Crystal; Space group; Case; lab value; Functional; Remark; Result
Ba3SeTe2; No. 187; -; -; DFT (PBEsol); -; "crystallographic density Dx 5.212 g/cm^3; avg. NN distance rNN 3.395 Å; a 4.719 Å; lattice parameter c 12.33 Å; Ba-site bond distance averaged over the first neighbor shell 3.460 Å"
CoAuSn2; P-3m1; -; -; DFT (PBEsol); -; "crystallographic density Dx 10.82 g/cm^3; avg. NN distance rNN 2.605 Å; a 4.066 Å; lattice parameter c 5.286 Å; ⟨d⟩ from the Au site to its 8 NNs 2.769 Å"
GeSi2O6; No. 5; -; -; DFT (PBEsol); -; "crystallographic density Dx 3.196 g/cm^3; avg. NN distance rNN 1.635 Å; a 8.646 Å; b lattice parameter 4.915 Å; lattice parameter c 5.497 Å; β angle of the conventional unit cell 90.64 °"
Ba3ZrHf2O9; P-3m1; -; -; DFT (PBEsol); -; "crystallographic density Dx 7.692 g/cm^3; avg. NN distance rNN 2.253 Å; a 5.890 Å; lattice parameter c 7.214 Å; ⟨d⟩ from the Hf site to its 6 NNs 2.079 Å"
CuAu-I ordered In0.5Ga0.5As; -; -; -; DFT (PBEsol); -; "crystallographic density Dx 5.469 g/cm^3; avg. NN distance rNN 2.513 Å; a 4.146 Å; lattice parameter c 5.906 Å; ⟨d⟩ from the As site to its 4 NNs 2.547 Å"
CaNi5 intermetallic; No. 191; -; density 6.5 g/cm³, a = 4.952, c = 3.937 Å (powder, before hydrogen activation, X-ray diffraction); DFT (PBE); -; "crystallographic density Dx 6.669 g/cm^3; avg. NN distance rNN 2.500 Å; a 4.935 Å; lattice parameter c 3.938 Å; Ni-site bond distance averaged over the first neighbor shell 2.443 Å"
Hf2MnCo; I4/mmm; -; -; DFT (PBEsol); -; "crystallographic density Dx 13.08 g/cm^3; avg. NN distance rNN 2.687 Å"
HfTa2S5Se; P3m1; -; -; PBE+D3(BJ); -; "crystallographic density Dx 7.225 g/cm^3; avg. NN distance rNN 2.506 Å; a 3.441 Å; ⟨d⟩ from the Ta site to its 6 NNs 2.514 Å"
alpha′-Ag3In; Pm-3m; +3% uniaxial strain along [001]; -; DFT (PBE); doubtful: the k-mesh, or the interpolation on it, may be too coarse; "crystallographic density Dx 9.567 g/cm^3; avg. NN distance rNN 2.953 Å; shortest In–neighbor distance in the first coordination shell 2.953 Å; d_max from In to its first coordination shell 3.020 Å; average lateral strain -1.418 %"
K2TaNbO6; R3m; at 4 GPa; -; r2SCAN meta-GGA; -; "crystallographic density Dx 5.936 g/cm^3; avg. NN distance rNN 2.099 Å; ⟨d⟩ from the K site to its 6 NNs 2.787 Å"
Hf3Nb2Al3; P63/mcm; -; -; DFT (PBEsol); -; "crystallographic density Dx 9.062 g/cm^3; avg. NN distance rNN 2.756 Å; a 8.020 Å; lattice parameter c 5.278 Å; ⟨d⟩ from the Hf site to its 15 NNs 3.177 Å"
NiPd intermetallic; No. 99; -; -; DFT (PBEsol); -; "crystallographic density Dx 10.90 g/cm^3; avg. NN distance rNN 2.523 Å; a 2.662 Å; lattice parameter c 10.65 Å"
indium gold antimonide (InAuSb2); No. 156; -; -; r2SCAN meta-GGA; -; "crystallographic density Dx 7.282 g/cm^3; avg. NN distance rNN 2.714 Å; a 4.327 Å; lattice parameter c 7.811 Å; ⟨d⟩ from the Au site to its 4 NNs 2.688 Å"
HfSeTe; P-3m1; -; -; PBE+D3(BJ); -; "crystallographic density Dx 8.005 g/cm^3; avg. NN distance rNN 2.748 Å; a 3.739 Å; lattice parameter c 13.20 Å; ⟨d⟩ from the Hf site to its 6 NNs 2.787 Å"
MoSSe; No. 187; -; -; PBE+D3(BJ); -; "crystallographic density Dx 6.211 g/cm^3; avg. NN distance rNN 2.454 Å; a 3.211 Å; lattice parameter c 24.79 Å; ⟨d⟩ from the Mo site to its 6 NNs 2.464 Å"
half-Heusler MgCuSb; No. 216; -; a = 6.15 Å; DFT (PBEsol); -; "crystallographic density Dx 5.938 g/cm^3; avg. NN distance rNN 2.670 Å; a 6.167 Å; ⟨d⟩ from the Sb site to its 4 NNs 2.670 Å"
nickel copper germanide (NiCuGe2); No. 58; -; -; DFT (PBEsol); -; "crystallographic density Dx 7.793 g/cm^3; avg. NN distance rNN 2.427 Å; a 4.895 Å; b lattice parameter 6.393 Å; lattice parameter c 3.642 Å; ⟨d⟩ from the Ni site to its 8 NNs 2.442 Å"
aluminum indium phosphide (AlIn5P6); No. 8; -; -; DFT (PBE); -; "crystallographic density Dx 4.297 g/cm^3; avg. NN distance rNN 2.492 Å; a 7.193 Å; b lattice parameter 12.46 Å; lattice parameter c 7.193 Å; β angle of the conventional unit cell 109.4 °"
WMoO6; Pm; -; -; rev-vdW-DF2; -; "crystallographic density Dx 6.126 g/cm^3; avg. NN distance rNN 1.788 Å"
tin oxide (SnO2); No. 15; -; SnO2 (cassiterite, P42/mnm): density 6.99 g/cm³ (pure material); DFT (PBE); -; "crystallographic density Dx 4.927 g/cm^3; avg. NN distance rNN 1.986 Å; a 10.02 Å; b lattice parameter 5.600 Å; lattice parameter c 7.433 Å; β angle of the conventional unit cell 103.0 °"
β-tin Si; I41/amd; -; Si (Fd-3m): density 2.3 g/cm³ (298 K, rounded value); DFT (PBE); -; "crystallographic density Dx 3.025 g/cm^3; avg. NN distance rNN 2.493 Å; a 4.803 Å; lattice parameter c 2.673 Å; closest interatomic contact involving silicon 2.493 Å"
cubic SrTiO3; No. 221; -3% strain applied along the [001] axis; unstrained SrTiO3 (Pm-3m): density 5.13 g/cm³ (specific gravity); DFT (PBEsol); -; "crystallographic density Dx 5.236 g/cm^3; avg. NN distance rNN 2.085 Å; shortest Sr–neighbor distance in the first coordination shell 2.724 Å; d_max from Sr to its first coordination shell 2.775 Å; average lateral strain 0.728 %"
ScBa2BiO6; P4/mmm; -; -; r2SCAN meta-GGA; -; "crystallographic density Dx 6.935 g/cm^3; avg. NN distance rNN 2.238 Å; a 4.219 Å; lattice parameter c 8.403 Å; ⟨d⟩ from the Ba site to its 3 NNs 2.842 Å"
La2Ag4CdGa intermetallic; No. 166; -; -; DFT-LDA; -; "crystallographic density Dx 8.782 g/cm^3; a 4.975 Å; lattice parameter c 23.60 Å; ⟨d⟩ from the Cd site to its 14 NNs 3.232 Å"
ordered In0.5Ga0.5Te; No. 160; -; -; PBE+D3(BJ); -; "crystallographic density Dx 5.655 g/cm^3; avg. NN distance rNN 2.697 Å; a 4.195 Å; lattice parameter c 25.41 Å; ⟨d⟩ from the Te site to its 3 NNs 2.775 Å"
ordered AlP0.5As0.5; No. 156; -; -; DFT (PBE); -; "crystallographic density Dx 2.995 g/cm^3; avg. NN distance rNN 2.417 Å; a 3.964 Å; lattice parameter c 13.02 Å; ⟨d⟩ from the Al site to its 4 NNs 2.433 Å"
NaAsNI; R3m; -; -; r2SCAN meta-GGA; -; "crystallographic density Dx 5.123 g/cm^3; avg. NN distance rNN 2.532 Å; a 3.551 Å; lattice parameter c 21.26 Å; ⟨d⟩ from the I site to its 6 NNs 3.100 Å"
ordered Ba0.25Sr0.75F2; No. 221; -; -; DFT (PBE); -; "crystallographic density Dx 4.320 g/cm^3; avg. NN distance rNN 2.567 Å; a 5.965 Å; ⟨d⟩ from the Ba site to its 8 NNs 2.657 Å"
Nb5MoC3B3; No. 156; -; -; r2SCAN meta-GGA; -; "crystallographic density Dx 7.527 g/cm^3; avg. NN distance rNN 2.208 Å; a 3.259 Å; lattice parameter c 15.08 Å; ⟨d⟩ from the B site to its 6 NNs 2.240 Å"
B2 TiRh; -; -; "a = 3.126 Å (CsCl type, 1273 K, X-ray diffraction); TiRh (phase not stated): density 8.31 g/cm³"; r2SCAN meta-GGA; -; "crystallographic density Dx 8.481 g/cm^3; avg. NN distance rNN 2.676 Å; a 3.091 Å; ⟨d⟩ from the Ti site to its 8 NNs 2.676 Å"
C15 TiCo2; Fd-3m; +1.5% uniaxial strain along [001]; -; DFT (PBEsol); -; "crystallographic density Dx 7.743 g/cm^3; avg. NN distance rNN 2.444 Å; shortest Co–neighbor distance in the first coordination shell 2.310 Å; d_max from Co to its first coordination shell 2.333 Å; average lateral strain -0.459 %"
Pt6GeSi2; P-6; -; -; r2SCAN meta-GGA; -; "crystallographic density Dx 16.13 g/cm^3; avg. NN distance rNN 2.458 Å; a 6.536 Å; lattice parameter c 3.616 Å; Pt-site bond distance averaged over the first neighbor shell 2.705 Å"